DFT results

[r2SCAN molecular dynamics] rearranged form of fluorinated β-Ga2O3(010), with terminal F and bridging F, recoil ejection of O from the surface, kick along the outward normal to the O atom, which has 3 O-Ga bonds to the surface and lies 1.75 Å below the highest atom, 1.37 nm² cell at 0 K, one trajectory after a recoil of 9.664 eV: attractive force drawing O back to the surface after 74.83 fs = 0.24 eV/Å, attractive force drawing O back to the surface after 95.83 fs = 0.04 eV/Å